Calculated properties

When RaAu2S2 in I41/amd, #141 is calculated with r2SCAN meta-GGA, the bulk elastic modulus is 37 GPa. We ran r2SCAN+U on SrGe2VO6 in C2 (remark: the magnetic order is undecided) and found that its net magnetic moment μ is 0.10 μ_B/atom. We ran r2SCAN meta-GGA on the (10-14) surface of TiVN2 in R-3m and found that its E_surf is 1.52 J m⁻². When Ti5C2S in P63mc, #186 is calculated with r2SCAN meta-GGA, the V/N is 13.5 Å³ per atom.